(100) silicon substrate, originally bare with buckled dimers in a p(2×2) pattern, that has taken up 5.1 × 10¹⁴ HBr/cm², recoil ejection of SiHBr from the surface, SiHBr group with 2 Si–Si bonds to the solid and its Si at 2.12 Å below the outermost atom, launched as a whole along the outward normal, 1.18 nm² surface cell, T = 0 K by r2SCAN molecular dynamics (remark: this method missed its lab check on differences between elements' cohesive energies; a weaker kick already tears the group apart; the threshold for a recoil of one of its atoms alone could be quite different) => minimum recoil energy for ejection 10.1 eV, ratio of threshold recoil energy to frozen-atom removal energy 2.36
initially bare β-Si3N4(10-10), then modified (added HF: 0.8 per nm²), recoil ejection of NH from the surface, whole NH group kicked along the outward surface normal, 2 N–Si bonds to the surface, group's N atom 2.06 Å below the topmost atom, 1.32 nm² cell, 0 K by r2SCAN molecular dynamics (remark: not checked against measurements; the threshold for a recoil of one of its atoms alone could be quite different) => minimum recoil energy for ejection 8.98 eV, ratio of threshold recoil energy to frozen-atom removal energy 1.28
Mo(110), with half a layer of O in threefold hollows (2×1), then modified (added F: 7.2 per nm²), recoil ejection of MoO from the surface, kick along the outward normal to the group MoO as a whole with ligands that it shared with its neighbours, which has 10 Mo-Mo, 1 Mo-F, 1 Mo-O and 2 O-Mo bonds to the surface and whose Mo lies 1.42 Å below the highest atom, 1.12 nm² cell at 0 K by r2SCAN molecular dynamics (remark: this method missed its lab check on differences between elements' cohesive energies; it probably has to squeeze past another atom; the threshold for a recoil of one of its atoms alone could be quite different) => minimum recoil energy for the Mo to leave as MoF 14.9 eV
reconstructed clean m-HfO2(001) surface, recoil ejection of O from the surface, 1.06 nm² slab at 0 K, O launched along the outward normal from 1.59 Å below the top atom, 3 bonds to substrate Hf by r2SCAN molecular dynamics (remark: not checked against measurements) => minimum recoil energy for ejection 12.0 eV, ratio of threshold recoil energy to frozen-atom removal energy 1.22
(100) germanium substrate, originally bare with buckled dimers in a p(2×2) pattern, that has taken up 1.6 × 10¹⁴ HCl/cm², recoil ejection of Cl from the surface, PKA: outermost Cl with 1 Cl–Ge bond to the surface, direction: outward normal, cell: 1.28 nm², temperature: 0 K by r2SCAN molecular dynamics (remark: this method missed its lab check on differences between elements' cohesive energies) => minimum recoil energy for ejection 3.95 eV, ratio of threshold recoil energy to frozen-atom removal energy 1.08
initially bare monoclinic ZrO2(-111), then modified (O replaced by 2 F: 0.8 per nm²), recoil ejection of F from the surface, kick along the outward normal to the F atom, which has 2 F-Zr bonds to the surface and lies 0.18 Å below the highest atom, 1.33 nm² cell at 0 K by r2SCAN molecular dynamics (remark: not checked against measurements; the fragment may still share charge with the slab where its flight was stopped) => minimum recoil energy for ejection 8.15 eV, ratio of threshold recoil energy to frozen-atom removal energy 1.13
chlorinated α-Al2O3(0001), with 5.1 terminal Cl and 5.1 bridging OH per nm², recoil ejection of AlCl from the surface, kick along the outward normal to the group fragment of 1 Al and 1 Cl as a whole, which has 3 Al-O bonds to the surface and whose Al lies 2.09 Å below the highest atom, 1.37 nm² cell at 0 K by r2SCAN molecular dynamics (remark: not checked against measurements; a weaker kick already tears the group apart; it probably comes clear as an ion, and the cost of making it neutral is counted; the threshold for a recoil of one of its atoms alone could be quite different) => minimum recoil energy for ejection 20.1 eV, ratio of threshold recoil energy to frozen-atom removal energy 1.83